DFT results

| compound | space group | experiment | theory | formation enthalpy [eV atom⁻¹] |
|---|---|---|---|---|
| Mn4Ba3O9 | No. 187 | - | r2SCAN+U | -2.42 |
| MoMnCl6 | No. 1 | - | r2SCAN+U | -1.28 |
| Ba(OH)Cl·2H2O | No. 129 | BaCl2Ba(OH)2(H2O)4 (phase not stated): formation enthalpy = -3037.6 kJ/mol (298 K) | r2SCAN+rVV10 | -1.63 |
| USbS | No. 129 | - | PBEsol | -0.87 |
| LiFeAsO4Cl | No. 11 | - | r2SCAN+U | -1.66 |
| Li7PH4 | No. 139 | - | PBEsol | -0.50 |
| OsFeO4 | No. 109 | - | HSE06 | -1.28 |
| Ni14Lu2As3 | No. 155 | - | r2SCAN | -0.31 |
| YLuCl6 | No. 149 | - | r2SCAN0 | -2.66 |
| AuBeKS2 | No. 67 | - | HSEsol | -0.92 |
| BiK3O4 | No. 2 | - | PBE | -1.28 |
| BeZn2Cs2Se4 | No. 72 | - | r2SCAN+rVV10 | -1.11 |
| ReMnPb2O6 | No. 107 | - | r2SCAN+U | -1.70 |
| Pd3V | No. 221 | - | r2SCAN | -0.28 |
| LaSbOSe2 | No. 31 | - | r2SCAN | -1.87 |
| ZnCu2O3 | No. 22 | - | r2SCAN+rVV10 | -1.04 |
| Ti5O9 | No. 83 | Ti5O9 (P-1): formation enthalpy = -4319.5 kJ/mol (298 K) | r2SCAN+U | -3.15 |
| Cs5SbBrCl | R3m | - | r2SCAN+rVV10 | -1.26 |
| Hg2B2O5 | P-1 | - | r2SCAN | -1.59 |
| CePtSi | P-6m2 | - | r2SCAN | -1.17 |
| KLiCd2Bi2 | Amm2 | - | r2SCAN | -0.34 |
| zircon (ZrSiO4) | - | formation enthalpy = -2033.4 kJ/mol (zircon, 298 K) | PBE | -3.12 |
| IrTc3 | No. 194 | - | r2SCAN | -0.25 |
| Ga3K2Te4 | No. 12 | - | r2SCAN+rVV10 | -0.72 |
| KTiS2 | R-3m | - | r2SCAN | -1.59 |
| SnMoTi2 | No. 225 | - | r2SCAN | -0.28 |
| Pd3Li | No. 221 | - | r2SCAN | -0.25 |
| Rh3Mn7 | No. 65 | - | r2SCAN | -0.37 |
| Pt2NpGe2 | No. 14 | - | PBEsol | -0.48 |
| Ga2Co15Sm2 | No. 166 | - | r2SCAN | -0.07 |
| ReMoCl7 | No. 14 | - | r2SCAN+U+rVV10 | -0.98 |
| MnAgLiS2 | No. 43 | - | r2SCAN | -0.90 |